Compound; Space group; System; Theory; Remark; Result
tetragonal Fe2O6Ru; P42/mnm; -; r2SCAN+U; -; incompressibility 200 GPa
monoclinic AuCoCuSe3; P21/m; -; r2SCAN+rVV10; -; mean atomic volume 18.7 Å³ per atom
tetragonal Ag2O4SnSr; I4/mmm; -; r²SCAN; -; mean atomic volume 14.3 Å³ per atom
tetragonal KLiS; P4/nmm; -; r2SCAN+rVV10; -; "G 19 GPa; modulus of elasticity 49 GPa"
monoclinic CGe2; C2/m; -; r²SCAN; -; heat of formation 0.05 eV/atom
tetragonal IrMn2; I4/mmm; (103) surface; r²SCAN; -; workfunction 4.78 eV
chalcopyrite CuGaSe2; -; (111) surface; r2SCAN+rVV10; may be polar; surface formation energy 0.73 J m⁻²
orthorhombic FeHfSi3; C2221; -; r²SCAN; -; mean atomic volume 13.8 Å³ per atom
cubic B3N6Na4Nb; Im-3m; -; r²SCAN; -; "G 76.7 GPa; modulus of elasticity 196 GPa"
monoclinic La2O6TbTi; P21/m; -; r2SCAN+U; 4f moments left out; "highest magnetic moment on any atom 0.67 Bohr magnetons; volume magnetization μ_0M 0.00 T; energy by which FM order is favored over the best competing order -9 meV per magnetic atom"
hexagonal BaFe4O7; P63/m; -; r2SCAN+U; -; "highest magnetic moment on any atom 3.95 Bohr magnetons; volume magnetization μ_0M 0.00 T; energy by which FM order is favored over the best competing order -280.7 meV per magnetic atom"
tetragonal AgGeSn2Ta2TiZn; P4/m; -; r²SCAN; -; heat of formation -0.02 eV/atom
tetragonal NbSi2Zr; P4/mbm; -; r²SCAN; -; mean atomic volume 16.6 Å³ per atom
triclinic Hf3MoN6; P1; -; r²SCAN; -; mean atomic volume 12.3 Å³ per atom
rhombohedral O2ScSr; R-3m; -; r²SCAN; -; "density 5.09 g/cc; formation energy with respect to competing phases 196 meV per atom; E_coh per atom 5.87 eV/atom; density of states at the Fermi level 0.31 per eV per atom"
HfMoO5; Pbcm; -; r2SCAN+rVV10; -; mean atomic volume 12.5 Å³ per atom